With PBEsol ΔSCF on r²SCAN+rVV10 geometries, we obtain for a surface Rh atom (bonded to 9 Rh, and to Cl and Si of the adsorbate; 0.1 Å above the adsorbate-free surface's top heavy atom) beside reacted SiH2Cl2 (split into Cl2Si (on Rh) and 2 × H (on Rh)) on Rh(111) (clean surface) (coverage 1.01 per nm²) (remark: its lab check passed, but had no case like this; other products may be lower) a Rh 3d5/2 BE (vs. EF, one-point calibration to experiment) of 306.94 eV and a Rh 3d5/2 chemical shift referenced to the substrate's own Rh 3d5/2 line of -0.28 eV.